Computed values

* FeCu (P4/mmm): OFR2 volumetric mass density 8.65 g/cm³, total DOS at the Fermi energy 0.70 per eV per atom
* ZrMoC2 (R3m): r²SCAN net magnetic moment μ 0.0 μ_B/atom